Computed values

| compound | space group | system | theory | remark | result |
|---|---|---|---|---|---|
| bare W(110) | - | reaction [C2H3O2]* + Ru(tmm)(CO)3 → [C2H3O2]Ru(tmm)(CO)2* + CO (Ru(tmm)(CO)3 = tricarbonyl(trimethylenemethane)ruthenium) at a full inhibitor layer of acetic acid (bound by AcOH → C2H3O2* + ½ H2; 7.4 per nm²), less one molecule per cell,, 1.48 nm² cell, gas at 10 Pa | transition-state theory on r2SCAN+rVV10 | not checked against measurements; a lower path may exist; an unconfirmed saddle; with estimated vibrations | log10 of the frequency factor for reaction of the adsorbed molecule in s⁻¹ at 250 °C 10.3; decadic logarithm of the rate coefficient in s⁻¹ for reaction out of the adsorbed state at 250 °C -10.6 |
| InGaZnO4 (amorphous, bare surface) | - | N atom (bonded to 2 C and Zr, and to Ga of the surface) of intact adsorbed Zr(NMe2)4, coverage 0.86 per nm² | r2SCAN ΔSCF on r2SCAN+rVV10 geometries | its lab check passed, but had no case like this; one small patch, and a learned potential made the glass; partly dissociated, with a bond stretched by over 18% | N 1s XPS binding energy referred to the vacuum level of the surface before adsorption and calibrated to a single measured peak 404.00 eV |
| bare Si0.5Ge0.5(100), with buckled dimers (p(2×2)) | - | SiH3Cl adsorbed, 1.22 nm² cell | transition-state theory on HSE06-D3(BJ)//r2SCAN+rVV10 | not checked against measurements; one random arrangement of the alloy | Arrhenius desorption activation energy of the intact molecule at 250 °C 0.49 eV; log10 of the rate coefficient for molecular desorption in s⁻¹ at 150 °C 9.3; log10 of the rate coefficient for molecular desorption in s⁻¹ at 250 °C 10.5; log10 of the rate coefficient for molecular desorption in s⁻¹ at 350 °C 11.2; log10 of the rate coefficient for molecular desorption in s⁻¹ at 450 °C 11.7 |
| *SiCl4 → *SiCl3 + *Cl on Mo3Si(110) (Si-terminated) | - | - | rev-vdW-DF2 | DFT didn't follow the whole path | Si-Cl bond length in the transition state (breaking bond) 2.14 Å; magnitude of the TS imaginary frequency with the slab atoms held fixed 99 cm⁻¹; net QTAIM charge on the adsorbate in the transition state -0.25 e; zero-point energy correction to the forward activation energy -0.02 eV |
| alpha-aluminium oxide | R-3c | substitutional lanthanum impurity at the aluminum site, neutral, La relaxed off the site, 1e20 defects/cm³, averaged over directions | PBEsol (partly with r2SCAN force constants) + T-matrix and Boltzmann transport | the same calculation in r2SCAN missed its lab check; may not be converged in the phonon mesh | κ_lat(200 K) 38.1 W/m-K; κ_lat(400 K) 18.8 W/m-K; κ_lat(600 K) 13.1 W/m-K |
| *CH2NH → *CHNH + *H on Mo5Si3(110) (Si-terminated) | - | - | r2SCAN+rVV10//rev-vdW-DF2 | not checked against measurements | reaction energy with each species adsorbed separately 0.20 eV |
| clean Ru(0001) surface | - | reaction MoO2Cl2 → MoO2Cl2* (between the inhibitors) at a full inhibitor layer of bis(dimethylamino)dimethylsilane (bound by SiMe2(NMe2)2 → SiC6H17N2* + ½ H2; 1.9 per nm²), 1.57 nm² cell, gas at 10 Pa | transition-state theory on r2SCAN+rVV10 | not checked against measurements; from a constrained structure, not a true saddle; the adsorbed precursor is ionized, so this holds only at about one per cell; the inhibitors move aside, over an unknown barrier; the top may be a constrained point on the way into the layer; with estimated vibrations | log10 of the net rate per site in s⁻¹ at 250 °C, ignoring competing reactions 4.2; log10 of the net rate per site in s⁻¹ at 400 °C, ignoring competing reactions 4.1; log10 of the net rate per site in s⁻¹ at 550 °C, ignoring competing reactions 3.5 |
| [MoO4]²⁻(aq) + C6H6O(aq) ⇌ [MoO3(C6H5O)(OH)]²⁻(aq) | - | ligand, in any protonation state: phenolate | ωB97M-V/SMD//B3LYP-D4 with 12 explicit outer waters | not checked against measurements, and ωB97M-V/SMD's mean absolute error on binding constants is 1.8 log units | base-10 logarithm of the equilibrium constant at 25 °C -8.5; ΔG°_rxn(25 °C) 48.4 kJ/mol |
| TiSi2 | Cmcm | free-standing 0.55 nm diameter [001] nanowire, 6 atoms per repeat, as Ti2Si4 | RPBE on rescaled r2SCAN geometries | this method missed its lab check on elements' work functions | workfunction ϕ 4.43 eV |
| M-phase (P21/c) ZrO2 (-101) film with 8 layers of metal ions and vacuum on both sides | - | with 1 H2O taken up on each face per 35 Å² cell | r2SCAN on r2SCAN+rVV10 geometries | not checked against measurements | E − E_ref (ref.: bulk monoclinic P21/c with isolated H2O at 0 K) 186.5 meV per cation |
| wurtzite ZnO co-doped with Li (25% of cation sites) and Al (25% of cation sites) | - | stress-free, one quasi-random Zn24Li12Al12O48 cell | r²SCAN | not checked against measurements | basal-plane static dielectric constant at fixed strain 8.37; low-frequency dielectric constant for E ∥ c, clamped cell 8.80 |
| Si(111), with one H on each top Si atom | - | C atom (in C9H24HfN3; bonded to 3 H and C; one of 3 alike) of the adsorbed product of the step Si-H* + Hf(NEtMe)4 → Si-Hf(NEtMe)3* + HNEtMe, coverage 0.87 per nm² | r2SCAN on r2SCAN+rVV10 geometries | the product may have lower forms | ground-state q_Bader(C) 0.01 e; Q_Bader of C (final state, incl. core-hole charge) -1.08 e; adsorbate Bader electron gain in the core-hole state (overstates charge transfer) 0.12 |
| non-crystalline SiO2 of normal mass density from a bond-switching simulation | - | one CO molecule, at one cell's bottleneck, in a ring of 7 Si and 7 O atoms, centred 2.18 Å from the nearest atom of the undisturbed glass, closest contact C to O 2.46 Å | r2SCAN+rVV10 | the glass is a bond-switching model | hopping distance for the barrier crossing 6.9 Å; maximum net displacement of a glass atom in the jump over the barrier 0.1 Å; single-jump Ea from the less stable side (coarser settings) 1.08 eV; activation energy for that single hop out of the deeper well (coarser computational settings) 1.24 eV |
| Si:HfO2 in the non-polar Pbcn phase, 6.25% Si on cation sites | - | clamped to the polar phase's (111) plane at +3% biaxial strain, in its own lowest orientation, one quasi-random Hf30Si2O64 cell | r²SCAN | not checked against measurements | E − E(monoclinic film) 7.1 meV per formula unit |
| dissociation of adsorbed RuH(PF3) into adsorbed RuH and PF3 on the Al-terminated RuAl(100) surface | - | - | harmonic transition-state theory on rev-vdW-DF2 | this method missed its lab check on barriers; an adsorbate has partly split | log10(k_rev/s⁻¹) at 300 °C, per site at unit coverages 0.0 |
| amorphous Si3N4 with 4.3 NH2 and 4.3 NH per nm², carrying the product of RuO4 → RuO4* (with new covalent bonds) | - | reaction RuO2(μ-O)2* + H2 → RuHO(OH)(μ-O)2*, 1.16 nm² cell, gas at 10 Pa | transition-state theory on r2SCAN+rVV10 | not checked against measurements; a spin crossing wasn't calculated; its edge-sharing tetrahedra may be unusually reactive; one patch of a glass that a learned potential made; the precursor's own reaction is doubtful; the slab has a lower form; with estimated vibrations | log10 of the frequency factor for reaction of the adsorbed molecule in s⁻¹ at 250 °C 10.8; decadic logarithm of the rate coefficient in s⁻¹ for reaction out of the adsorbed state at 250 °C 3.4 |
| clean Cu(111) surface | - | reaction EtOH → C2H5O* + H* (by C-H scission; EtOH = ethanol), 0.88 nm² cell | r2SCAN+rVV10 | not checked against measurements | E(adsorbed products) − E(separated reactants), with the surface annealed 0.14 eV |
| gaseous SnCl2(AsH3)⁺ | - | doublet, cation of: (arsine)dichlorotin | ωB97X-D3(BJ) | - | ZPVE 0.748 eV; smallest harmonic wavenumber 52 cm⁻¹; highest harmonic vibrational frequency 2398 cm⁻¹ |
| zincblende aluminium arsenide | - | substitutional fluorine impurity at the arsenic site, neutral, F relaxed off the site, like an interstitial beside a vacancy, 1e20 defects/cm³ | PBEsol (partly with r2SCAN force constants) + T-matrix and Boltzmann transport | the same calculation in r2SCAN missed its lab check | mean rate of pure mass-difference scattering of phonons by defects at 0.5 THz 0.011 ns⁻¹; mean rate of pure mass-difference scattering of phonons by defects at 1 THz 0.18 ns⁻¹; mean rate of pure mass-difference scattering of phonons by defects at 1.5 THz 0.97 ns⁻¹; mean rate of pure mass-difference scattering of phonons by defects at 2 THz 4.0 ns⁻¹; mean rate of pure mass-difference scattering of phonons by defects at 3 THz 34 ns⁻¹; mean rate of pure mass-difference scattering of phonons by defects at 4 THz 81 ns⁻¹ |
| scandium trialuminide | Pm-3m | isolated [110] nanowire with a diameter of 0.55 nm, made, 8 atoms per repeat, as Al6Sc2, 300 K, current along the wire | r²SCAN | not checked against measurements; another spin state competes | ballistic Landauer conductance 3.38 G₀; ballistic conductance per unit cross-sectional area 1.11 ×10¹⁵ S/m²; ballistic conductance per unit area relative to bulk 1.94; bulk-normalized conductivity (CRTA, same τ as bulk) 1.58 |
| single Sb atom on freestanding 1T-PtS2 monolayer with two S vacancies at nearest sites on opposite faces | - | where it lands | r2SCAN+rVV10 | this method missed its lab check | vertical distance from the sheet midplane 1.74 Å |
| the gas-phase dissociative ionization e⁻ + RuI3 → RuI2 + I⁺ + 2 e⁻ | - | - | r2SCAN-D4//ωB97X-D3(BJ) | not checked against measurements; includes a large, rough spin-orbit shift | thermodynamic energy threshold E_thr at 0 K 12.34 eV |
| Gd,Ga-codoped t-ZrO2 (P42/nmc) with 6.25% Gd and 6.25% Ga on the cation sublattice and 3.12% of O sites vacant for charge compensation | - | stress-free, one quasi-random Zr28Gd2Ga2O62 cell | r²SCAN | not checked against measurements | ⟨ε∞⟩ 4.95 |
| wurtzite Al0.67Sc0.33N with Zn on 18.8% of the cation sites and compensating vacancies on 6.25% of the N sites | - | stress-free, one quasi-random Al23Sc16Zn9N45 cell | r²SCAN | the same calculation in r2SCAN+rVV10 missed its lab check | high-frequency dielectric constant perpendicular to the c axis 5.22; ion-clamped dielectric constant parallel to c 5.59 |